First-principles data

formula & case & theory & remark & result \\
\hline
a-InGaZnO4 (cooling rate 3 K/ps) & O atom (bonded to 1 In, 1 Ga and 1 Zn; 3.85 Å from the defect) at interstitial H (charge -1; as H on metal; nearest metals Zn at 1.8 Å, Zn at 2.0 Å, Ga at 2.0 Å, Ga at 2.8 Å and Zn at 3.1 Å) & DFT-r2SCAN & such values missed their lab check; a learned potential made the glass; usually not the lowest form at this charge & quadrupole coupling C_Q of ¹⁷O 4.19 MHz; field-gradient asymmetry η 0.24 \\
clean (111)-oriented copper surface & one impact of a neutral 5 eV Cl atom, normal incidence, aimed 0.1 Å from the topmost Cu atom, impact parameters 0.10 Å to top-layer Cu and 1.36 Å to Cu lying 2.1 Å below the top, slab temperature 0 K, depth measured from the topmost host atom (negative above it) & r2SCAN molecular dynamics & the total energy wasn't well conserved; one trajectory, not a mean & gain in potential energy (at 1.3 fs) -1.69 eV; gain in potential energy (at 11.5 fs) -2.65 eV; gain in potential energy (at 21.1 fs) -2.90 eV; gain in potential energy (at 30.8 fs) 2.65 eV; gain in potential energy (at 41.4 fs) -2.24 eV; gain in potential energy (at 67.6 fs) 0.45 eV \\
a-SiO2 (4.1 OH/nm²) & band of the antisymmetric C-H stretch of CH3 bonded to Si (4 modes per cell) at the reacting site before the step O-H* + O-SiMe2(NMe2)* → (O)2SiMe2* + HNMe2 (earlier: SiMe2(NMe2)2 binds at O-H and loses NMe2 as HNMe2), cell covering 1.5 square nanometres & rev-vdW-DF2 & not checked against measurements; one small patch, and a learned potential made the glass & infrared intensity (per cell, field normal to the surface) 10 km/mol \\
hydrolysis of the Si-Si bond in SiH2(OH)-Si(SiH3)3 (a cluster model of silicon) in aqueous solution & 3 additional explicit water molecules, pure water, direct pathway without an adduct & PBE0-D3(BJ)/SMD//B3LYP-D4 & this method missed its lab check; in ωB97M-V/SMD it lies below a neighboring minimum, so is no barrier from that side & Gibbs energy of the second transition state relative to the separated reactants (H transfer, 25 °C) 42.7 kJ/mol \\
TiN(111) + 1 ML O (next-layer N sites) + 1/3 ML H (on O) & reaction O-H* + MoCl5 → O-MoCl4* + HCl, cell footprint 0.93 nm² & RPBE//r2SCAN+rVV10 & not checked against measurements & reaction energy (from the separated reactants to the adsorbed products) 0.33 eV; reaction energy (from the separated reactants to the separated products) 0.05 eV; desorption energy of the gaseous product -0.29 eV \\
Si(100)-(2×1), with one Br on each dimer atom & etch step (*Si)2(*SiBr)SiBr + HBr(g) → (*Si)(*SiBr)SiBr2 + *SiH (HBr breaking the Si-Si back bond), 1.18 nm² cell & rev-vdW-DF2//r2SCAN+rVV10 & r2SCAN+rVV10 missed its lab check on barriers; a higher saddle may lie on the way; other bonds change too; the product probably lies well above its usual form & reverse barrier 0.84 eV \\
gaseous ReMe3 & name: trimethylrhenium & ωB97M-V//ωB97X-D3(BJ) & not checked against measurements & adiabatic ionization energy 6.54 eV; vertical electron affinity 0.19 eV; adiabatic electron affinity 0.60 eV; anion vertical detachment energy 1.14 eV \\
baddeleyite-type HfO2 & La-on-Hf substitution (La(Hf)), 1 × 10²⁰ defects per cm³ in the -1 charge state, phonon-carrier scattering not included, axes chosen so that a < b < c & r2SCAN + T-matrix and Boltzmann transport & this method missed its lab check on dopants that give free carriers; the defect's scattering is probably a little low; the host's anharmonic force constants fit less well than usual & lattice thermal conductivity at 300 K (along a) 11.0 W/(m K); lattice thermal conductivity at 300 K (along b) 12.2 W/(m K); lattice thermal conductivity at 300 K (perpendicular to a and b) 9.31 W/(m K) \\
aqueous cleavage of the Si-Si bond of SiH(OSiH3)2-SiH3 (a cluster model of silicon's native oxide) by F⁻ & extra explicit waters: 3, etchant: 1 M, mechanism: associative, path: alternative to the lowest found & ωB97M-V/SMD//B3LYP-D4 & this method missed its lab check; rough, as a constrained structure stands in for a saddle & Gibbs energy barrier at 25 °C (largest rise from the reactants or any minimum reached first) 53.0 kJ/mol \\
reaction Ru(chd)* → Ru(cyclo[CH2CHCHCHCHCH])* + H* on Ru(10-11) & chd: 1,3-cyclohexadiene & optB88-vdW//rev-vdW-DF2 & this method puts whole depositions too far uphill & reaction energy (each species adsorbed separately) -0.51 eV \\
amorphous In-Ga-Zn-O (In:Ga:Zn = 3:2:1) & Ga atom (bonded to 4 O; to 5 O without the defect; 2.17 Å from the defect) at an O vacancy (charge 0; the missing O was bonded to 2 In and 2 Ga; nearest metals In at 1.9 Å, Ga at 2.2 Å, In at 2.3 Å, Ga at 2.4 Å and In at 2.9 Å) & LAK on r2SCAN geometries & such values missed their lab check; a learned potential made the glass & quadrupole coupling C_Q of ⁷¹Ga -14.7 MHz \\
amorphous In-Ga-Zn-O (In:Ga:Zn = 1:2:1) & Zn atom (bonded to 5 O; 3.62 Å from the defect) at an O vacancy holding one H (charge +1; as H on metal; the missing O was bonded to 2 In and 1 Ga; nearest metals In at 2.0 Å, In at 2.1 Å, Ga at 3.0 Å, In at 3.3 Å and Zn at 3.3 Å) & DFT-r2SCAN & not checked against measurements; a learned potential made the glass; without the cell's charged background, about 0.2 eV higher per unit of positive charge; with the core hole its sign may differ & initial-state Zn 1s binding-energy shift (relative to its element's mean in the defect-free film) -0.10 eV; initial-state Zn 1s binding-energy shift (relative to the same atom without the defect) -0.09 eV \\